DFT results

Crystal & Symmetry & System & Theory & Remark & Result \\
\hline
the reaction Al(C2H5)2* + RhCl(CO)2* → Al(C2H5)2Cl* + Rh(CO)2* on Al/Rh-terminated RhAl(110) & - & - & optB88-vdW//rev-vdW-DF2 & this method puts whole depositions too far uphill & reaction energy with each species adsorbed separately -0.87 eV \\
ferroelectric orthorhombic (Pca2_1) Hf0.5Zr0.5O2 with 4.69% uncompensated oxygen vacancies (per O site) & - & relaxed lattice parameters and positions (zero stress), one Hf16Zr16O61 SQS, no configurational averaging & DFT (PBEsol) & not checked against measurements & a 5.238 Å; b-axis lattice parameter 5.036 Å; c-axis lattice parameter 5.025 Å \\
ruthenium (Ru) & P63/mmc & (10-10) facet, non-reconstructed, terrace with the narrow spacing between its top two layers & RPBE on rescaled PBEsol geometries & not checked against measurements & E_surf 2.71 J/m² \\
gas-phase protolysis Ir(EtCp)(cod) + HCl → Ir(cod)Cl + EtCpH & - & EtCpH: 1-ethylcyclopentadiene, cod: 1,5-cyclooctadiene & transition-state theory with Eckart tunneling on ωB97M-V//ωB97X-D3(BJ) & this method missed its lab check on rates & log10 of the per-collision reaction probability at 100 °C in the high-pressure limit -18.9; log10 of the per-collision reaction probability at 200 °C in the high-pressure limit -15.8; log10 of the per-collision reaction probability at 300 °C in the high-pressure limit -13.8; log10 of the per-collision reaction probability at 400 °C in the high-pressure limit -12.4 \\
amorphous Ga-Zn-O with Ga:Zn = 5:1 & - & O atom (bonded to 3 Ga; to 2 Ga and 1 Zn without the defect; 3.54 Å from the defect) at interstitial H (charge +1; as a hydroxyl; nearest metals Ga at 2.3 Å, Ga at 2.4 Å, Ga at 2.5 Å, Ga at 2.5 Å and Ga at 3.1 Å) & r2SCAN meta-GGA & such values missed their lab check; a learned potential made the glass & ¹⁷O quadrupolar coupling constant C_Q 4.72 MHz; electric-field-gradient (EFG) asymmetry η 0.57 \\
the first transition state in the aqueous cleavage of the Si-N bond of Si(NH2)2(OH)-NHSiH3 (a cluster model of silicon nitride) by F⁻ & - & 3 further explicit waters, etchant at 1 mol/L, associative path; at this point: Si-F forms & B3LYP-D4/C-PCM & - & Si–N distance to the leaving group 1.725 Å; magnitude of the imaginary wavenumber 79 cm⁻¹; silicon–fluorine separation along the forming bond 2.452 Å; angle θ between the incipient bond and the bond to the leaving group (LG) 75 ° \\
anatase-structured TiO2 & - & C2/m phase, (101) film, biaxial strain of -3% & r2SCAN+rVV10 & not checked against measurements & average bond length at the Ti sites 1.927 Å; minimum bond length around Ti 1.881 Å; effective number of neighbours coordinating titanium 5.9; maximum Ti displacement from the ideal position 0.10 Å; maximum O displacement from the ideal position 0.12 Å \\
Si(100)-2×1:H, with a single H on every dimer atom & - & reaction Mo(MeCp)(CO)2(NO) → MoC8H7NO3* (in which the surface's Si-Si bond parts; Mo(MeCp)(CO)2(NO) = dicarbonyl(methylcyclopentadienyl)(nitrosyl)molybdenum), slab cell with a surface area of 1.18 nm² & HSE06-D3(BJ)//r2SCAN+rVV10 & not checked against measurements; other bonds change too & ΔEr for forming the adsorbed products from the non-interacting reactants -1.10 eV \\
TiN(111), with a full layer of O in the places of the next N, and H on one O in three, carrying the product of Mo(CO)6 → Mo(CO)5* + CO & - & reaction Mo(CO)5* + H2 → Mo(CO)4(H2)* + CO, slab cell with a surface area of 0.93 nm² & RPBE//r2SCAN+rVV10 & not checked against measurements; the ligand could probably leave far faster unaided; the precursor's own reaction is doubtful; the saddle may be that of another motion & reaction barrier from the adsorbed state 1.12 eV; ΔETS (vs. separated reactants) 1.17 eV \\
In dangling bond (back-bonded to two As and one O) near the HfO2/In-terminated InAs(001) interface & - & 0.3 Å into the InAs from interface 1, the upper cation-terminated (001) face of InAs against HfO2, total charge 0, reaction: In-H → bare In + H in a nearby bond & HSE06 hybrid DFT & one path at one site in one model; the bonds that change differ from those named; not checked against measurements & forward energy barrier 1.40 eV; activation energy for the reverse reaction, Ea,r 0.23 eV; ΔE = E_final − E_initial 1.18 eV \\
the 180° domain wall on (010) in polar orthorhombic (Pca21) ZrO2 & - & with the tetragonal pattern reversed and the polar layers in register, which is locally Pbca, at +1% biaxial strain across the polar axis & r2SCAN+rVV10 & not checked against measurements & theoretical E_gap (of a single domain, on the supercell's k-mesh) 4.41 eV; theoretical E_gap (with the walls, on the supercell's k-mesh) 4.29 eV; VBM energy measured from the VBM of a single domain -0.01 eV; CBM shift with respect to the single domain -0.11 eV \\
disilicon dinitride oxide (Si2N2O) & Cmc21 & N on the O site, charge -1, Cs symmetry, local vibrational mode: the highest of 2, an asymmetric Si-N-Si stretch & r2SCAN meta-GGA & its lab check passed, but had no case like this & vibrational frequency in the harmonic approximation 1317 cm⁻¹; harmonic wavenumber after ¹⁴N → ¹⁵N isotopic substitution at the defect N atom 1284 cm⁻¹ \\